Calculated properties

B2P2O7F2 (No. 147) / r2SCAN / theoretical lowest direct bandgap 7.90 eV
rhombohedral germanium telluride / HSE06 / theoretical lowest direct bandgap 0.96 eV
Cu3Mg2SbO6 (No. 167) / HSE06 / theoretical lowest direct bandgap 2.50 eV
HgMo3S6 (No. 182) / HSE06 / theoretical lowest direct bandgap 1.26 eV